NbW3 (space group Fm-3m, cubic), (110) face, 4.5 Å film | WC | density of states within about 0.2 eV of the Fermi level 0.980 states/eV per atom
CrFe5Ni6 (space group C2/m) | PBEsol+DMFT | largest lasting moment of a d shell in the paramagnet 2.019 μB | largest instantaneous moment of a d shell 2.467 μB